First-principles data

| formula | symmetry | case | method | remark | specific surface energy [J/m²] |
|---|---|---|---|---|---|
| PdNiF6 | R-3 | (10-10) surface, 5.7 Å film | GGA-PBEsol | - | 0.89 |
| orthorhombic InRu3Sc2 | Cmmm, orthorhombic | (100) surface, slab thickness = 8.8 Å | r²SCAN+D3(BJ)-ATM | - | 2.21 |
| tetragonal ZnZrSc4 | P4/mmm, tetragonal | (110) surface, slab thickness = 6.8 Å | HISS | doubtful: it includes the strain energy of another functional's geometry | 1.40 |
| tetragonal Zn2Cu4Y | I4/mmm, tetragonal | (101) surface, slab thickness = 11.6 Å | HSE | doubtful: it includes the strain energy of another functional's geometry | 1.42 |
| monoclinic AuAsO3 | C2/m, monoclinic | (100) surface, slab thickness = 9.7 Å | r²SCAN | - | 0.63 |
| tetragonal Bi2InY | P4/mmm, tetragonal | (110) surface, slab thickness = 5.9 Å | OFR2 | doubtful: it includes the strain energy of another functional's geometry | 0.47 |
| orthorhombic AlFe | Imma, orthorhombic | (110) surface, slab thickness = 9.6 Å | rMS-RPBEl | doubtful: it includes the strain energy of another functional's geometry | 2.09 |
| Pd3In2Sb | Cmcm | (110) surface, 12.2 Å film | GGA-PBEsol | - | 1.04 |
| monoclinic Mo6W3Nb | P21/m, monoclinic | (010) surface, slab thickness = 6.7 Å | SevenNet-l3i5 (machine-learned potential) | - | 2.53 |
| rhombohedral Sn2ZnNi4Y | R-3m, rhombohedral | (11-20) surface, slab thickness = 4.2 Å | r²SCAN+rVV10 | - | 1.56 |
| tetragonal In4Rh5Mn | P4/mmm, tetragonal | (101) surface, slab thickness = 9.3 Å | r²SCAN | - | 2.02 |
| KAuC2 | P4/mmm | (110) surface, 6.0 Å film | TPSS | doubtful: it includes the strain energy of another functional's geometry | 0.11 |